Task: estimate the ωB97M-V//PBE0-D3(BJ) result for the gas-phase reaction Ge(iPr-fmd)2 → Ge(iPr-fmd) + iPr-fmd (iPr-fmd: N,N'-diisopropylformamidinato) (remark: not checked against measurements).
Answer: bond dissociation enthalpy at 298 K 304.8 kJ/mol, Gibbs energy of reaction at 298 K and 1 bar 237 kJ/mol, Gibbs energy of reaction at 500 K and 1 bar 189 kJ/mol and Gibbs energy of reaction at 700 K and 1 bar 141 kJ/mol

Task: estimate the ωB97M-V//PBE0-D3(BJ) result for the gas-phase reaction V(O)H3 → V(O)H2 + H (remark: not checked against measurements).
Answer: bond dissociation enthalpy at 298 K 201.3 kJ/mol, Gibbs energy of reaction at 298 K and 1 bar 164 kJ/mol, Gibbs energy of reaction at 500 K and 1 bar 138 kJ/mol and Gibbs energy of reaction at 700 K and 1 bar 111 kJ/mol

Q: What does ωB97M(2)//PBE0-D3(BJ) give for the gas-phase reaction GaCl3(OMe2) → GaCl3 + Me2O (remark: this method missed its lab check)?
A: The bond dissociation enthalpy at 298 K is 105.1 kJ/mol.

Task: estimate the PBE0-D3(BJ) result for the gas-phase reaction SiMe(NMe2)3 → Si(NMe2)3 + Me.
Answer: bond dissociation enthalpy at 298 K 371.9 kJ/mol and reaction entropy at 298 K and 1 bar 177 J/(mol K)